a-Ga-Zn-O (cation ratio Ga:Zn = 2:1), Zn atom (with a share of the trapped electrons; neighbours O at 1.98, 2.04 and 2.09 Å; nearest metal Ga at 2.35 Å; 1.25 Å from the defect) at an O vacancy with one H 4.1 Å away (charge -1; as H on metal; the missing O was bonded to 2 Ga and 1 Zn; the metals nearest to the vacant site are Zn at 1.3 Å, Ga at 1.4 Å, Ga at 2.5 Å, Ga at 3.3 Å and Ga at 3.7 Å)
functional: r²SCAN
remark: a learned potential made the glass; metals trap two of the electrons; includes a lasting rearrangement of the glass
gain of s electrons in the atom's sphere (relative to the same atom without the defect): 0.07

a-In-Ga-O (cation ratio In:Ga = 1:5), Ga atom (with a share of the trapped electrons; neighbours O at 1.91, 1.92 and 1.95 Å; nearest metal In at 2.66 Å; 1.57 Å from the defect) at an O vacancy holding one H (charge -1; as H on metal; the missing O was bonded to 1 In and 2 Ga; nearest metals Ga at 1.6 Å, In at 1.7 Å, Ga at 2.2 Å, Ga at 3.3 Å and In at 3.4 Å)
functional: r²SCAN
remark: a learned potential made the glass; metals trap two of the electrons, and in HSE06 such forms are almost never as stable as charge +1; includes a lasting rearrangement of the glass
gain of s electrons in the atom's sphere (relative to the same atom without the defect): 0.15

a-InGaZnO (In:Ga:Zn = 3:2:1), In atom (with a share of the trapped electrons; neighbours O at 2.15, 2.25, 2.37 and 2.55 Å; nearest metal In at 3.16 Å; 2.63 Å from the defect) at interstitial H (charge -1; as a hydroxyl; nearest metals In at 2.6 Å, Ga at 2.6 Å, In at 2.6 Å, In at 2.6 Å and Ga at 2.9 Å)
functional: r²SCAN
remark: a learned potential made the glass; it may ionize in a larger cell; metals trap two of the electrons, and in HSE06 such forms are almost never as stable as charge +1
gain of s electrons in the atom's sphere (relative to the same atom without the defect): 0.21

a-In-Zn-O (cation ratio In:Zn = 5:1), In atom (with a share of the trapped electrons; neighbours O at 2.19, 2.21, 2.22, 2.49 and 2.55 Å; nearest metal In at 2.81 Å; 3.54 Å from the defect) at interstitial H (charge -1; as a hydroxyl; nearest metals Zn at 2.4 Å, In at 2.6 Å, In at 2.9 Å, In at 3.0 Å and In at 3.0 Å)
functional: r²SCAN
remark: a learned potential made the glass; the structure isn't a minimum in HSE06; it may ionize in a larger cell; metals trap two of the electrons, and in HSE06 such forms are almost never as stable as charge +1; includes a lasting rearrangement of the glass
gain of s electrons in the atom's sphere (relative to the same atom without the defect): 0.11

a-Ga-Zn-O (cation ratio Ga:Zn = 5:1), Ga atom (with a share of the trapped electrons; neighbours O at 1.86, 1.90 and 1.94 Å; nearest metal Ga at 2.46 Å; 1.56 Å from the defect) at an O vacancy (charge 0; the missing O was bonded to 3 Ga and 1 Zn; nearest metals Ga at 1.6 Å, Ga at 1.8 Å, Ga at 2.1 Å, Zn at 2.7 Å and Ga at 3.5 Å)
functional: r²SCAN
remark: a learned potential made the glass
gain of s electrons in the atom's sphere (relative to the same atom without the defect): 0.10

a-InGaZnO (In:Ga:Zn = 1:4:1), Ga atom (with a share of the trapped electrons; neighbours O at 1.85, 1.87 and 1.92 Å; nearest metal In at 2.67 Å; 1.46 Å from the defect) at an O vacancy holding one H (charge -1; as H on metal; the missing O was bonded to 1 In, 1 Ga and 1 Zn; nearest metals Ga at 1.5 Å, In at 1.8 Å, Zn at 2.3 Å, In at 3.4 Å and Ga at 3.6 Å)
functional: r²SCAN
remark: a learned potential made the glass; metals trap two of the electrons, and in HSE06 such forms are almost never as stable as charge +1
gain of s electrons in the atom's sphere (relative to the same atom without the defect): 0.06

non-crystalline InGaZnO4, Zn atom (with a share of the trapped electrons; neighbours O at 1.94, 1.99 and 1.99 Å; nearest metal In at 2.58 Å; 2.2 Å from the defect) at an O vacancy with one H 2.7 Å away (charge -1; as H on metal; the missing O was bonded to 1 In and 3 Zn; the metals nearest to the vacant site are In at 1.4 Å, Zn at 2.2 Å, Zn at 2.4 Å, Zn at 3.0 Å and In at 3.2 Å)
functional: r²SCAN
remark: a learned potential made the glass; metals trap two of the electrons, and in HSE06 such forms are almost never as stable as charge +1; includes a lasting rearrangement of the glass
gain of s electrons in the atom's sphere (relative to the same atom without the defect): 0.06

amorphous In-Ga-Zn oxide (In:Ga:Zn = 1:3:6), Zn atom (with a share of the trapped electrons; neighbours O at 1.93 and 1.98 Å; nearest metal Zn at 2.47 Å; 1.63 Å from the defect) at an O vacancy with one H 4.2 Å away (charge -1; as H on metal; the missing O was bonded to 1 Ga and 3 Zn; the metals nearest to the vacant site are Zn at 1.4 Å, Zn at 1.4 Å, Zn at 1.6 Å, Zn at 3.4 Å and Zn at 3.4 Å)
functional: r²SCAN
remark: a learned potential made the glass; metals trap two of the electrons, and in HSE06 such forms are almost never as stable as charge +1
gain of s electrons in the atom's sphere (relative to the same atom without the defect): 0.10